Computed values

Within r2SCAN, an O atom (neighbours Zn at 1.90 Å (which has 3 O), Zn at 1.94 Å (4 O), Zn at 2.00 Å (4 O), In at 2.26 Å (5 O); 2.7 Å from the defect) at an O vacancy holding two H (charge +1; as two H on metals; the missing O was bonded to 4 Zn; nearest metals Zn at 1.8 Å, Zn at 1.9 Å, Zn at 2.3 Å, Zn at 2.4 Å and Zn at 3.1 Å) in amorphous In-Zn-O with In:Zn = 1:5 (remark: a learned potential made the glass; the structure isn't a minimum in HSE06; this form is never the stable one in HSE06) is found to have an isotropic ¹⁷O hyperfine coupling of -10.5 MHz, a principal ¹⁷O hyperfine value (smallest in size) of 2.1 MHz, a principal ¹⁷O hyperfine value (middle in size) of 2.2 MHz and a principal ¹⁷O hyperfine value (largest in size) of -35.8 MHz. An O atom (neighbours Ga at 1.83 Å (which has 3 O), Zn at 1.96 Å (4 O), In at 2.02 Å (5 O); 3.1 Å from the defect) at an O vacancy (charge +1; the missing O was bonded to 1 In, 1 Ga and 1 Zn; nearest metals Ga at 1.9 Å, Zn at 2.3 Å, In at 2.5 Å, Zn at 3.2 Å and In at 3.4 Å) in InGaZnO4 in the amorphous state was studied in HSE06 on r²SCAN geometries (remark: not checked against measurements; a learned potential made the glass; it may ionize in a larger cell; this form is never the stable one in HSE06), where its isotropic ¹⁷O hyperfine coupling equals -62.8 MHz, its principal ¹⁷O hyperfine value (smallest in size) equals -57.2 MHz, its principal ¹⁷O hyperfine value (middle in size) equals -57.6 MHz and its principal ¹⁷O hyperfine value (largest in size) equals -73.7 MHz. An O atom (neighbours Ga at 1.92 Å (which has 3 O), Ga at 1.97 Å (5 O), Zn at 2.01 Å (4 O), Zn at 2.08 Å (5 O); 3.18 Å from the defect) at an O vacancy (charge +1; the missing O was bonded to 1 Ga and 3 Zn; nearest metals Ga at 1.9 Å, Zn at 2.5 Å, Zn at 2.6 Å, Zn at 2.7 Å and Ga at 3.6 Å) in amorphous Ga-Zn oxide (Ga:Zn = 1:1) was studied in LAK on r²SCAN geometries (remark: not checked against measurements; a learned potential made the glass; this form is never the stable one in HSE06), where its isotropic ¹⁷O hyperfine coupling equals -63.5 MHz, its principal ¹⁷O hyperfine value (smallest in size) equals -53.1 MHz, its principal ¹⁷O hyperfine value (middle in size) equals -53.2 MHz and its principal ¹⁷O hyperfine value (largest in size) equals -84.3 MHz. Within r2SCAN, an O atom (neighbours In at 2.14 Å (which has 4 O), In at 2.28 Å (6 O), In at 2.32 Å (5 O), In at 2.32 Å (6 O); 2.75 Å from the defect) at an O vacancy (charge +1; the missing O was bonded to 2 In and 2 Zn; nearest metals Zn at 2.0 Å, In at 2.1 Å, In at 2.3 Å, Zn at 2.5 Å and In at 3.2 Å) in amorphous In-Ga-Zn-O (In:Ga:Zn = 1:1:2) (remark: not checked against measurements; a learned potential made the glass; this form is never the stable one in HSE06) is found to have an isotropic ¹⁷O hyperfine coupling of -58.9 MHz, a principal ¹⁷O hyperfine value (smallest in size) of -50.0 MHz, a principal ¹⁷O hyperfine value (middle in size) of -50.7 MHz and a principal ¹⁷O hyperfine value (largest in size) of -76.0 MHz.